Calculations on Ga2AlN3 (space group I-4m2) (-1.6% uniaxial strain along [110]) with PET-OMAD-S (machine-learned potential) yield a volume of 11.0 Å³ per atom.
Calculations on SnNbTi2 (space group Ama2) with MACE-MPA-0 (machine-learned potential) yield a formation energy of -0.29 eV per atom.